First-principles data

oxygen-doped AlSb (F-43m) with a dopant concentration of 5.4×10²⁰ atoms/cm³ (3.12% of the antimony replaced), periodic array of neutral dopants, at the undoped r2SCAN+rVV10 lattice, site symmetry 3m, no spin-orbit coupling; DFT (r2SCAN) (remark: not checked against measurements; other states lie between the host-like edges); calculated change in the gap between the host-like VBM and CBM on doping: 0.042 eV
β-Ga2O3 (C2/m) with V on 8.33% of the Ga sites (3.2×10²¹ cm⁻³), periodic array of neutral dopants, site beside 6 O, at the undoped r2SCAN lattice, no spin-orbit coupling; TASK on r2SCAN geometries (remark: not checked against measurements; other states lie between the host-like edges); calculated change in the gap between the host-like VBM and CBM on doping: 0.261 eV
strontium-doped R3m InGaZnO4 with a dopant concentration of 1.4×10²¹ cm⁻³ (11.1% of the zinc sites), crystal with Ga and Zn in separate layers, periodic array of neutral dopants, at the undoped r2SCAN lattice, no spin-orbit coupling; LAK on r2SCAN geometries (remark: the same calculation in HSE06 missed its lab check); calculated change in the gap between the host-like VBM and CBM on doping: 0.155 eV
Sb-doped anatase TiO2 (I41/amd) with 3.12% of the Ti sites substituted (9.1×10²⁰ cm⁻³), periodic array of neutral dopants, at the undoped r2SCAN lattice, no spin-orbit coupling; TASK on r2SCAN geometries (remark: the same calculation in HSE06 missed its lab check); calculated change in the gap between the host-like VBM and CBM on doping: 0.124 eV